dielectric-dependent PBE0 run on a-Al0.6Zr0.4O1.46N0.16 deposited on GaN (remark: a learned potential made the glass) finished: theoretical band gap of the dielectric = 5.754 eV
r²SCAN+rVV10 with HSE06 band edges run on tetragonal GeO2(100) contacted by monoclinic MoTe2(001) (remark: this method failed a lab check: a barrier's change between two metals on one substrate) finished: barrier height ΦBn = -0.01 eV, barrier height ΦBp = 3.76 eV
r²SCAN+rVV10 with HSE06 band edges run on tetragonal CuAlS2(101)/monoclinic LaTaO4(100) junction finished: valence band offset Ev(CuAlS2) − Ev(LaTaO4) = 1.47 eV, conduction band offset Ec(CuAlS2) − Ec(LaTaO4) = -0.40 eV
r²SCAN+rVV10 with HSE06 band edges run on monolayer WSeS stacked on monolayer PdS2 finished: conduction band offset Ec(WSeS) − Ec(PdS2) = -0.002 eV